At the HSE06 level, a nitrogen atom occupying a sulfur lattice site in 1T-HfS<sub>2</sub> (space group P-3m1, no. 164) shows a minimum N–Hf interatomic distance in charge state -1 of 2.04 Å and a Δr(N) from the lattice site, q = -1 of 0.67 Å.